First-principles data

An F atom (bonded to Mo, and to Hf of the surface; one of 3 alike) of intact adsorbed MoF6 on a-HfO2 with F coverage of 6.7 nm⁻² (coverage 0.84 per nm²) was studied in PBEsol ΔSCF on r²SCAN+rVV10 geometries (remark: its lab check passed, but had no case like this; one small patch, and a learned potential made the glass; the surface is metastable, as it has a lower form; a bond of the surface opens), where its core-level F 1s binding energy (from the vacuum level of the adsorbate-free surface, calibrated to one measured line) equals 690.64 eV.

An F atom (bonded to C, and to Si of the surface) of intact adsorbed octafluorocyclobutane on bare (0001) face of beta-Si3N4 (coverage 0.67 per nm²) was studied in HSE06 ΔSCF on r²SCAN+rVV10 geometries (remark: its lab check passed, but had no case like this; the surface is metastable, as it has a lower form; at best metastable, as a reacted form is lower), where its core-level F 1s binding energy (from the vacuum level of the adsorbate-free surface, calibrated to one measured line) equals 694.86 eV.

Within r²SCAN ΔSCF on HSE06 geometries, an added F atom (bonded to 1 Si at 1.92 Å and 1 In at 2.19 Å with an angle of 100°; 1.4 Å into the amorphous SiO2 from the interface) at an O vacancy with added 2 F (charge 0; 1.8 Å into the amorphous SiO2 from the interface) in a stack of a-SiO2 on a-InGaZnO4 (model 2) (remark: atoms' shifts narrowly missed their lab check; one small model of the interface) is found to have a core-level F 1s binding energy (from the valence band maximum of amorphous InGaZnO4, calibrated to one measured line) of 682.94 eV.